DFT results

- CaMo2O4 (Cmcm, #63), neutral O self-interstitial (O_{i}), 42 atoms per supercell: GGA-PBEsol DOS near E_F (about ±0.4 eV) 0.286 states/eV per atom
- ordered Sn0.2Ge0.2Si0.6 (R-3m, #166): r2SCAN meta-GGA unit-cell edge length a 4.040 Å, cell parameter along the c axis 49.65 Å
- Y3CoTe (P21/m, #11): PET-OMat-S (machine-learned potential) heat of formation -0.65 eV per atom
- AgHS (C2/m, #12), Se substitutional on S (Se_{S}), 1 out of 16: DD-r²SCANH computed largest energy gap near the Fermi level 1.957 eV, computed E_gap (HOMO-LUMO) 1.957 eV
- TlFeS2 (C2/m, #12), neutral S-site vacancy (V_{S}) (site 1 of 2), 32 atoms per supercell: GGA-PBEsol (remark: doubtful) spin polarisation in the vicinity of the Fermi level 3.53 %, net magnetic moment of the simulation cell (spin only) 2.4 μB, largest local spin magnetic moment μ_spin 2.169 μB
- In6Ga2PtO8 (Fm-3m, #225), Zn substitutional on Ga (Zn_{Ga}), 1 out of 4: r²SCAN+rVV10 net magnetic moment of the simulation cell (spin only) 1 μB, largest local spin magnetic moment μ_spin 0.037 μB
- InAlPAs (010) surface (Cm, #8), 10.2 Å thin film: TM (remark: doubtful: it includes the strain energy of another functional's geometry) γ_surf 0.75 J/m^2
- TaNb8, (100)-cut slab, approximately 10 Å thick, with Cr on the outermost Nb sites: HSE06 hybrid DFT magnetic moment 0.88 μB per atom
- In5NP2As2 (Cm), (010) surface, 6.1 Å film: SevenNet-l3i5 (machine-learned potential) γ_surf 0.53 J/m^2
- KGaH (C2/m, #12): r²SCAN+D4 computed E_gap (HOMO-LUMO) 0.000 eV
- LaBiTe (100) surface (Pnma, #62), 16.0 Å thin film: r²SCAN+SOC γ_surf 0.93 J/m^2
- GdNi2O4 (I41/a), Co substituting for Ni, 1 in 8: GGA-PBEsol DOS near E_F (about ±0.4 eV) 0.617 states/eV per atom, spin polarisation in the vicinity of the Fermi level -45.91 %, net magnetic moment of the simulation cell (spin only) 33 μB, largest local spin magnetic moment μ_spin 6.871 μB
- Co2AgCu3 (P3m1, #156): r2SCAN meta-GGA DOS near E_F (about ±0.4 eV) 0.462 states/eV per atom, spin polarisation in the vicinity of the Fermi level -38.02 %, largest local spin magnetic moment μ_spin 1.938 μB
- BaPdCl4 (Pbcn, #60), Ga substitutional on Pd (Ga_{Pd}), 1 out of 4: MS-PBEl (remark: doubtful: it includes the strain energy of another functional's geometry) substitutional energy -0.08 eV
- MnCoZn2 (100) surface (I4/mmm, #139), 3.6 Å thin film: SOGGA magnetic moment 1.25 μB per atom
- stibnite (Sb2S3): DD-r²SCANH computed largest energy gap near the Fermi level 1.864 eV, computed E_gap (HOMO-LUMO) 1.864 eV; vs experiment: band gap 1.78 eV (298 K, direct)